| Formula | Symmetry | System | Functional | Result |
|---|---|---|---|---|
| TiSn2Pt2Se10 | C2/m | at 6 GPa | r²SCAN+D3(BJ) | longest Ti–neighbour distance in the first coordination sphere 2.554 Å; volume change -11.94 % |
| Ti-Co-Al compound TiCo<sub>6</sub>Al<sub>6</sub> | Immm, No. 71 | - | DFT (PBEsol) | longest Ti–neighbour distance in the first coordination sphere 3.133 Å |
| VTiNbS<sub>6</sub> (vanadium titanium niobium sulfide) | Cm, No. 8 | -0.75% uniaxial strain along [010] | rev-vdW-DF2 | longest Ti–neighbour distance in the first coordination sphere 2.484 Å; mean lateral strain ε<sub>lat</sub> 0.180 % |
| Ti<sub>12</sub>CO<sub>3</sub>N<sub>2</sub> | Cmm2, No. 35 | - | r2SCAN meta-GGA | longest Ti–neighbour distance in the first coordination sphere 2.110 Å |
| Ti3Sn | Cmcm | -1.5% biaxial strain in the (001) plane | r2SCAN meta-GGA | longest Ti–neighbour distance in the first coordination sphere 3.003 Å; ε<sub>zz</sub> (z normal to the (001) plane) 0.961 % |
| ordered Zr<sub>0.5</sub>Ti<sub>0.5</sub>N | C2/m, No. 12 | -3% uniaxial strain along [100] | r2SCAN meta-GGA | longest Ti–neighbour distance in the first coordination sphere 2.283 Å; mean lateral strain ε<sub>lat</sub> 0.841 % |
| ordered Ti<sub>1.5</sub>Hf<sub>1.5</sub>V | Immm, No. 71 | - | r2SCAN meta-GGA | longest Ti–neighbour distance in the first coordination sphere 3.548 Å |
| TiCl2 | Fmm2 | -0.5% biaxial strain in the (010) plane | HSE06+D3 | longest Ti–neighbour distance in the first coordination sphere 2.431 Å; ε<sub>zz</sub> (z normal to the (010) plane) 0.092 % |
| Ti-Al compound Ti<sub>5</sub>Al | Cmmm, No. 65 | -0.8% biaxial strain in the (001) plane | r2SCAN meta-GGA | longest Ti–neighbour distance in the first coordination sphere 2.899 Å; ε<sub>zz</sub> (z normal to the (001) plane) 0.929 % |
| PtTiTaSe6 | Cm | at a pressure of 2 GPa | r²SCAN+rVV10 | longest Ti–neighbour distance in the first coordination sphere 2.616 Å; volume change -5.050 % |
| Zr-Ti-Rh compound Zr<sub>2</sub>TiRh<sub>3</sub> | Immm, No. 71 | +4.5% uniaxial strain along [001] | r2SCAN meta-GGA | longest Ti–neighbour distance in the first coordination sphere 2.652 Å; mean lateral strain ε<sub>lat</sub> -1.286 % |
| Zr3TiSe8 | Cmmm | +3% uniaxial strain along [010] | HSE06 hybrid DFT | longest Ti–neighbour distance in the first coordination sphere 2.774 Å; mean lateral strain ε<sub>lat</sub> -0.446 % |
| Ti-Cu-Al compound TiCu<sub>3</sub>Al<sub>8</sub> | C222, No. 21 | at 6 GPa | r2SCAN meta-GGA | longest Ti–neighbour distance in the first coordination sphere 2.594 Å; volume change -5.395 % |
| Hf-Ti-Al compound Hf<sub>4</sub>TiAl<sub>3</sub> | Fmmm, No. 69 | - | r2SCAN meta-GGA | longest Ti–neighbour distance in the first coordination sphere 3.078 Å |
| Zr2Ti4GeAs2 | Amm2 | - | r2SCAN meta-GGA | longest Ti–neighbour distance in the first coordination sphere 3.169 Å |
| Zr<sub>2</sub>Ti<sub>3</sub>Ge<sub>4</sub> (zirconium titanium germanide) | P2<sub>1</sub>/c, No. 14 | at 2 GPa | r2SCAN meta-GGA | longest Ti–neighbour distance in the first coordination sphere 3.248 Å; volume change -1.364 % |